Calculated properties

## Ta₂Ru₂PtCo₃ in No. 12
r2SCAN results
phonon-limited resistivity at 300 K: 18.4 μΩ cm

## FePd2Cu in P4/mmm, +1.5% uniaxial strain along [001], other dimensions held
HSE06 results
computed band gap: 0.00 eV